Simulation summary

Calculations on a substitutional boron impurity at the silicon site in silicon carbodiimide nitride in Aea2, orthorhombic with DD-RSH-CAM (remark: a lower state may be missing; this method missed its lab check on levels) yield a zero-phonon line for electron capture in charge state 0 of 4.86 eV, a Franck–Condon shift for electron capture at charge 0 of 1.27 eV, a mean phonon energy E_ph for capture of an electron by the 0 charge state of 95 meV, a classical CC-diagram barrier to nonradiative electron trapping by a defect of charge 0 of 2.54 eV, a luminescence peak if a centre of charge 0 captures an electron radiatively of 3.59 eV and a 300 K emission peak width (FWHM) for capture of a CBM electron by the 0 charge state of 0.84 eV. With hybrid DFT (HSE06), we obtain for an interstitial zinc atom in rutile (titanium dioxide) (remark: a lower state may be missing; this method missed its lab check on levels) a ZPL (h⁺ capture at q = +1) of 3.25 eV, a reorganisation energy λ for hole capture by a centre of charge +1 of 0.90 eV, an average phonon energy for hole capture in charge state +1 of 82 meV, a lower bound on the HR factor for hole capture at charge +1 of 11.0, a classical barrier ΔE_b for non-radiative hole capture in the +1 charge state of 1.55 eV and a PL peak position for radiative hole capture by the +1 charge state of 2.36 eV. With r2SCAN with HSE06 band edges + a polaron self-interaction correction, we obtain for a substitutional lanthanum impurity at the zirconium site in ferroelectric orthorhombic zirconia (remark: a charge may not be stable; this method missed its lab check on levels) a zero-phonon line for electron capture in charge state 0 of 4.62 eV, a Franck–Condon shift for electron capture at charge 0 of 1.24 eV, a mean phonon energy E_ph for capture of an electron by the 0 charge state of 69 meV, a lower bound on the Huang–Rhys factor S for electron capture in charge state 0 of 17.9, a classical CC-diagram barrier to nonradiative electron trapping by a defect of charge 0 of 2.31 eV and a 300 K emission peak width (FWHM) for capture of a CBM electron by the 0 charge state of 0.74 eV. Calculations on a substitutional titanium impurity at the hafnium site in hafnon (hafnium silicate) with DD-RSH-CAM (remark: this method missed its lab check on levels) yield a zero-phonon line for electron capture in charge state 0 of 4.60 eV, a Franck–Condon shift for electron capture at charge 0 of 1.13 eV, a mean phonon energy E_ph for capture of an electron by the 0 charge state of 94 meV, a lower bound on the Huang–Rhys factor S for electron capture in charge state 0 of 12.0, a classical CC-diagram barrier to nonradiative electron trapping by a defect of charge 0 of 2.67 eV and a luminescence peak if a centre of charge 0 captures an electron radiatively of 3.47 eV. With DD-RSH-CAM, we obtain for a substitutional rhenium impurity at the aluminum site in alpha-alumina in R3̄c, rhombohedral a ZPL (h⁺ capture at q = 0) of 5.97 eV, a reorganisation energy λ for hole capture by a centre of charge 0 of 1.12 eV, an average phonon energy for hole capture in charge state 0 of 96 meV, a lower bound on the HR factor for hole capture at charge 0 of 11.6, a classical barrier ΔE_b for non-radiative hole capture in the 0 charge state of 5.27 eV and a PL peak position for radiative hole capture by the 0 charge state of 4.85 eV. With DD-RSH-CAM, we obtain for Na on Y's site in YAG (Y3Al5O12) in Ia-3d a zero-phonon line for electron capture in charge state -1 of 5.30 eV, a Franck–Condon shift for electron capture at charge -1 of 1.57 eV, a mean phonon energy E_ph for capture of an electron by the -1 charge state of 67 meV, a lower bound on the Huang–Rhys factor S for electron capture in charge state -1 of 23.5, a classical CC-diagram barrier to nonradiative electron trapping by a defect of charge -1 of 2.21 eV and a luminescence peak if a centre of charge -1 captures an electron radiatively of 3.73 eV. With hybrid DFT (HSE06), we obtain for a substitutional silicon impurity at the molybdenum site in hexagonal molybdenum ditelluride a ZPL (h⁺ capture at q = -1) of 0.62 eV, a reorganisation energy λ for hole capture by a centre of charge -1 of 0.11 eV, an average phonon energy for hole capture in charge state -1 of 14 meV, a lower bound on the HR factor for hole capture at charge -1 of 7.5, a classical barrier ΔE_b for non-radiative hole capture in the -1 charge state of 0.62 eV and a PL peak position for radiative hole capture by the -1 charge state of 0.51 eV. Calculations on a substitutional tin impurity at the zinc site in cubic zinc selenide with hybrid DFT (HSE06) yield a ZPL (h⁺ capture at q = +1) of 1.22 eV, a reorganisation energy λ for hole capture by a centre of charge +1 of 0.50 eV, an average phonon energy for hole capture in charge state +1 of 22 meV, a lower bound on the HR factor for hole capture at charge +1 of 22.2, a classical barrier ΔE_b for non-radiative hole capture in the +1 charge state of 0.27 eV and a PL peak position for radiative hole capture by the +1 charge state of 0.73 eV. Calculations on Na on Ge's site in zinc-blende GeSi in F-43m with DD-RSH-CAM (remark: not converged with the cell's size) yield a ZPL (h⁺ capture at q = -2) of 0.71 eV. Calculations on a substitutional arsenic impurity at the oxygen site in tetragonal lead titanate in P4mm, tetragonal (on the 1b site with 1 Ti neighbours at a mean 1.76 Å) with r2SCAN with HSE06 band edges (remark: a charge may not be stable; this method missed its lab check on levels) yield a zero-phonon line for electron capture in charge state 0 of 1.56 eV, a Franck–Condon shift for electron capture at charge 0 of 0.53 eV, a mean phonon energy E_ph for capture of an electron by the 0 charge state of 46 meV, a lower bound on the Huang–Rhys factor S for electron capture in charge state 0 of 11.5, a classical CC-diagram barrier to nonradiative electron trapping by a defect of charge 0 of 0.49 eV and a 300 K emission peak width (FWHM) for capture of a CBM electron by the 0 charge state of 0.44 eV. Calculations on an interstitial chromium atom in zincblende indium phosphide with r2SCAN+rVV10 with HSE06 band edges (remark: a lower state may be missing; a charge may not be stable) yield a zero-phonon line for electron capture in charge state +2 of 1.24 eV, a Franck–Condon shift for electron capture at charge +2 of 0.16 eV, a mean phonon energy E_ph for capture of an electron by the +2 charge state of 32 meV, a lower bound on the Huang–Rhys factor S for electron capture in charge state +2 of 5.0, a classical CC-diagram barrier to nonradiative electron trapping by a defect of charge +2 of 1.82 eV and a 300 K emission peak width (FWHM) for capture of a CBM electron by the +2 charge state of 0.23 eV. Calculations on a substitutional calcium impurity at the aluminum site in w-aluminum nitride with hybrid DFT (HSE06) (remark: a lower state may be missing; not checked against measurements) yield a zero-phonon line for electron capture in charge state 0 of 4.59 eV, a Franck–Condon shift for electron capture at charge 0 of 0.75 eV, a mean phonon energy E_ph for capture of an electron by the 0 charge state of 75 meV, a lower bound on the Huang–Rhys factor S for electron capture in charge state 0 of 9.9, a classical CC-diagram barrier to nonradiative electron trapping by a defect of charge 0 of 4.93 eV and a luminescence peak if a centre of charge 0 captures an electron radiatively of 3.84 eV. Calculations on an interstitial molybdenum atom in tellurium-I with DD-RSH-CAM (remark: an unsure finite-size correction; a lower state may be missing; a charge may not be stable; this method missed its lab check on levels) yield a zero-phonon line for electron capture in charge state +2 of 0.29 eV, a Franck–Condon shift for electron capture at charge +2 of 0.07 eV, a luminescence peak if a centre of charge +2 captures an electron radiatively of 0.22 eV and a 300 K emission peak width (FWHM) for capture of a CBM electron by the +2 charge state of 0.14 eV. With DD-RSH-CAM, we obtain for a substitutional rhenium impurity at the silicon site in β-silicon carbide a zero-phonon line for electron capture in charge state +2 of 2.10 eV, a Franck–Condon shift for electron capture at charge +2 of 0.35 eV, a mean phonon energy E_ph for capture of an electron by the +2 charge state of 99 meV, a lower bound on the Huang–Rhys factor S for electron capture in charge state +2 of 3.6, a classical CC-diagram barrier to nonradiative electron trapping by a defect of charge +2 of 2.16 eV and a luminescence peak if a centre of charge +2 captures an electron radiatively of 1.75 eV. With hybrid DFT (HSE06), we obtain for C on O's site in HfZrO4 in P-1 (an ordered alloy, on the 2i site with 1 Hf + 2 Zr + 1 O neighbours at a mean 2.20 Å) a zero-phonon line for electron capture in charge state +4 of 2.95 eV, a Franck–Condon shift for electron capture at charge +4 of 1.15 eV, a mean phonon energy E_ph for capture of an electron by the +4 charge state of 90 meV, a lower bound on the Huang–Rhys factor S for electron capture in charge state +4 of 12.8, a classical CC-diagram barrier to nonradiative electron trapping by a defect of charge +4 of 0.71 eV and a luminescence peak if a centre of charge +4 captures an electron radiatively of 1.81 eV. Calculations on an interstitial carbon atom in B-tantalum pentoxide in C2/c, monoclinic with r2SCAN with HSE06 band edges (remark: a lower state may be missing) yield a ZPL (h⁺ capture at q = -2) of 3.75 eV, a reorganisation energy λ for hole capture by a centre of charge -2 of 1.22 eV, an average phonon energy for hole capture in charge state -2 of 53 meV, a classical barrier ΔE_b for non-radiative hole capture in the -2 charge state of 1.31 eV and a PL band width W(300 K) for hole capture by the -2 state of 0.68 eV.